trigonal HgZn3S4 (space group #156), under biaxial strain of -0.75% in the (0001) plane by PBE => hole effective mass (harmonic mean over directions) 0.421 m0, energy relative to the unstrained structure 1.049 meV atom⁻¹, mean in-plane stress σ∥ (positive = tensile) -0.888 GPa
trigonal CSi3O8 (space group #156) by BLYP (remark: doubtful) => hole effective mass (harmonic mean over directions) 1.387 m0
2H-SiC (space group #186), under biaxial strain of +1.6% in the (10-10) plane by PBEsol => hole effective mass (harmonic mean over directions) 0.656 m0, energy relative to the unstrained structure 8.177 meV atom⁻¹, mean in-plane stress σ∥ (positive = tensile) 8.390 GPa [lab value: unstrained SiC (α, P63mc): hole mass 1 m_e (weighted average)]
monoclinic TiWO5 (space group #9) by PBE => hole effective mass (harmonic mean over directions) 3.415 m0
trigonal Cu2ScGaO4 (space group #164) by RPBE (remark: doubtful) => hole effective mass (harmonic mean over directions) 1.247 m0
ZrPtS4 (space group C2/m) by LDA (remark: doubtful) => hole effective mass (harmonic mean over directions) 0.664 m0
trigonal Ge2Sc2O5 (space group #164) by r2SCAN+rVV10 (remark: doubtful) => hole effective mass (harmonic mean over directions) 1.042 m0
tetragonal MgSn3O4 (space group #99), same cell size and shape as CdSn3O4 by PBE+D3(BJ) => hole effective mass (harmonic mean over directions) 1.081 m0
monoclinic Te2SiO6 (space group #14) by r2SCAN => hole effective mass (harmonic mean over directions) 1.484 m0
In6Se5S, isolated sheet, +1% uniaxial strain along the shortest lattice vector by PBE+D3(BJ) (remark: doubtful) => hole effective mass (harmonic mean over directions) 8.846 m0
trigonal Sc2Te2ClI (space group #156) by GLLB-SC => hole effective mass (harmonic mean over directions) 0.646 m0
orthorhombic MnTe (space group #36) by r2SCAN => hole effective mass (harmonic mean over directions) 0.972 m0, maximum local spin moment 4.269 Bohr magnetons [lab value: MnTe (NiAs type, P63/mmc): ordered moment 5 μB (for Mn); MnTe (hexagonal, P63/mmc): hole mass 0.3 m_e (single crystal, 6e+18 carriers per cm³, 100 K, p-type, from thermopower and resistivity)]
CuP2 (space group P21/c) by PBEsol (remark: doubtful) => hole effective mass (harmonic mean over directions) 0.449 m0
tetragonal Pb3Ti2O7 (space group #139) by LAK => hole effective mass (harmonic mean over directions) 0.514 m0
orthorhombic Ta2O5 (space group #65), under biaxial strain of -2% in the (100) plane by GLLB-SC => hole effective mass (harmonic mean over directions) 2.464 m0
cubic K3SbCl6 (space group #225) by PBEsol => hole effective mass (harmonic mean over directions) 1.375 m0